First-principles data

Q: What does DFT (r2SCAN) give for Ga2Al2PSb3 (space group P3m1, No. 156) (remark: doubtful: the gap is so narrow that the bands may be inverted)?
A: The effective mass of electrons is 0.11 m_e.

Task: estimate the DFT (r2SCAN) result for CuAl2Se3Br (space group Cm, No. 8).
Answer: ΔH_f -0.92 eV atom⁻¹

Experimentally, BaTiO3 (P4mm) has a band gap of 3.1 eV (undoped, approximate).
Task: estimate the mBJ result for BaTiO3 (space group Amm2) (+1.12% shear strain between [100] and [001]).
Answer: computed E_g 3.22 eV

Q: What does WC give for InGaPSb (space group R3m, No. 160) (+1.2% strain applied along the [0001] axis)?
A: The average volume per atom is 27.7 A^3/atom.